DFT results

Calculations on a V_Li⁰ center in Nb₄SrLi₃O₁₂ (space group Im3̄) (40 atoms per supercell, pure elements as reference) with r2SCAN-L (remark: doubtful: it includes the strain energy of another functional's geometry) yield a formation energy of 2.17 eV. With PET-OMAD-S (machine-learned potential), we obtain for a V_P⁰ center (next to 3 Cu) in CuAuCa₂P₂ (space group P6̄m2) (24 atoms per supercell, pure elements as reference) a formation energy of 3.70 eV. With PET-OMat-S (machine-learned potential), we obtain for a Biᵢ⁰ center in Sc₂PBi (space group R3m) (28 atoms per supercell, pure elements as reference) a formation energy of 1.19 eV. Calculations on a neutral Ti vacancy (14-fold site) in Ti3RuPd4 (space group P4/mmm) (32-atom cell, from the pure elements) with r2SCAN yield a formation energy of 3.49 eV.